Simulation summary

r²SCAN+rVV10 gives KAgZrTeSe₂ (P2₁/m) a real part of the dielectric constant at a wavelength of 633 nm of 12 and an imaginary permittivity ε″ at 633 nm of 3.3.

r²SCAN gives ordered Hf₀.₅Zr₀.₅Ni₂ (F-43m) an ε2 at 3 eV excluding the intraband (Drude) term of 17 and an ε2 at 5 eV excluding the intraband (Drude) term of 7.5.